{"compound": "LiSr3SbO6", "space_group": "R-3c, No. 167", "method": "r2SCAN", "shear modulus [GPa]": 53.5, "modulus of elasticity in tension [GPa]": 136, "Poisson's ratio σ": 0.27, "mass density [g/cc]": 5.23, "K [GPa]": 98.9, "A^U": 0.23}
{"compound": "Pt9AuAl2", "space_group": "P4/mmm, No. 123", "method": "r2SCAN", "zz component of the Al electric-field-gradient tensor in its principal axis system [×10²¹ V/m²]": -0.22, "Al quadrupolar asymmetry parameter η_Q": 0.00, "magnitude of the Al quadrupole coupling constant [MHz]": 0.777, "highest nuclear quadrupole resonance frequency of aluminum [MHz]": 0.233}